Computed values

| crystal | symmetry | functional | result | experiment |
|---|---|---|---|---|
| chalcopyrite cadmium germanium diarsenide | - | LAK | E_f -0.18 eV/atom | formation enthalpy = -64.8 kJ/mol |
| CaCuP2O7 | P21/c | PBE0 | high-frequency dielectric constant 2.79 | - |
| fcc Ir | Fm-3m | DFT (PBE) | lattice parameter a 3.871 Å | a = 3.839 Å (fcc, synthetic) |
| A-type dicerium trioxide | - | SCAN | lattice parameter a 3.858 Å; lattice constant c 6.050 Å | a = 3.88, c = 6.06 Å (D5_2 type, trigonal) |